Calculated properties

According to HSE12s, the (010) surface of InAl4As3Sb2 [#44] (thickness t = 8.4 Å) has an ionization energy of 5.35 eV.
According to DFT-PBEsol, the (10-10) surface of SrSiV2O8 [#147] (thickness t = 9.2 Å) has an ionization energy of 8.35 eV.